First-principles data

amorphous-phase InGaZnO4, Ga atom (neighbours O at 1.83, 1.85, 1.85 and 1.92 Å; nearest metal Zn at 3.05 Å; 3.78 Å from the defect) at an O vacancy (charge +2; the missing O was bonded to 2 In, 1 Ga and 1 Zn; nearest metals Ga at 2.1 Å, In at 2.4 Å, Zn at 2.6 Å, In at 2.8 Å and Zn at 3.2 Å) by DFT (r2SCAN) (remark: not checked against measurements; a learned potential made the glass; includes a lasting rearrangement of the glass; without the cell's charged background, about 0.2 eV higher per unit of positive charge; with the core hole its sign may differ) → initial-state Ga 1s core-level binding energy shift relative to the Ga average in the defect-free film 0.29 eV, initial-state ΔBE(Ga 1s) vs. the same atom without the defect 0.35 eV